First-principles data

revTPSS predicts that Fe₂CoNi [P4mm] has a magnetic moment of 1.97 μB per atom.

DFT (LDA) predicts that RbZrFeAs₂ [I-4m2] (AFM, alternating (110) planes) has a magnetic moment of 0.00 μB per atom.